r²SCAN run on Al₃GaP₄ (P4̄3m, No. 215), cobalt incorporated on the aluminum sublattice, alloy with ordered site occupancies finished: Bader charge of the Co atom (defect charge +1) = 0.45 e, Bader charge of the Co atom (defect charge -1) = 0.62 e